Calculated properties

OsAl [No. 221], Ir diffusion by exchange with a vacancy, replacing aluminum, with an aluminum-site vacancy as its partner
functional: r2SCAN
net Bader charge of the Ir atom in the transition state: -0.35 e
Ir magnetic moment at the saddle point: 0.65 μB
relaxation volume ΔV_rel at the transition state: 4.1 Å3
shortest Ir–Os separation in the transition-state geometry: 2.54 Å
shortest Ir–Al separation in the transition-state geometry: 2.94 Å

iridium interstitial in amorphous Si2N2O, in the 0 charge state, mean over the most stable site of each cell
functional: r2SCAN
remark: a learned potential made the glass; the guest binds to a flaw of the glass in some cells
Bader charge on the Ir atom: -0.36 e
net spin magnetization: 1 μB

an extra Ir atom in amorphous Ta2O5, charge -1, mean over cells' lowest sites
functional: r2SCAN
remark: a learned potential made the glass
Bader charge on the Ir atom: -0.10 e
net spin magnetization: 0.0 μB

iridium interstitial in amorphous MgSiO3, in the +1 charge state, mean over the most stable site of each cell
functional: r2SCAN
remark: a learned potential made the glass
Bader charge on the Ir atom: 0.47 e
net spin magnetization: 2 μB

bare Ir(111), surface Ir atom (bonded to 9 Ir, and to C and 2 Co of the adsorbate; level with the adsorbate-free surface's top heavy atom) beside reacted dicobalt hexacarbonyl tert-butylacetylene (split into C10H9Co2O4 (on Ir), 2 × CO (on Ir) and H (on Ir)), coverage 0.63 per nm²
functional: r²SCAN on r²SCAN+rVV10 geometries
remark: other products may be lower
ground-state partial charge on Ir from Bader analysis: -0.14 e
Bader charge of Ir with the core hole (hole charge included): -0.29 e

single interstitial Ir atom in a-SiBCN:H with 8% H, 0 charge state, average over supercells
functional: r2SCAN
remark: the glass is a bond-switching model; the guest binds to a flaw of the glass in some cells; charge or spin leaves the guest in some cells
Bader charge of Ir in the initial-state minimum before the hop: -0.63 e
total magnetic moment in the initial state of migration: 1 μB
nearest-neighbour distance of Ir in the initial state of migration: 2.03 Å
elastic strain energy of the glass network at the start of migration: 0.91 eV

Ti2AlN [No. 194], Ir diffusion by exchange with a vacancy, replacing aluminum, with an aluminum-site vacancy as its partner
functional: r2SCAN
iridium Bader net charge in the minimum-energy state: -2.99 e
magnetic moment of the iridium atom in the minimum-energy configuration: 0.03 μB
defect-induced volume change upon relaxation, lowest-energy state: -2.9 Å3
shortest Ir–Ti interatomic distance in the most stable configuration: 2.77 Å
shortest Ir–Al interatomic distance in the most stable configuration: 2.82 Å

TiSi [No. 62], Ir diffusion by exchange with a vacancy, on the Ti site, paired with a V_Ti, axes b < c < a
functional: r2SCAN
iridium Bader net charge in the minimum-energy state: -1.18 e
magnetic moment of the iridium atom in the minimum-energy configuration: 0 μB
defect-induced volume change upon relaxation, lowest-energy state: -5.7 Å3
shortest Ir–Si interatomic distance in the most stable configuration: 2.45 Å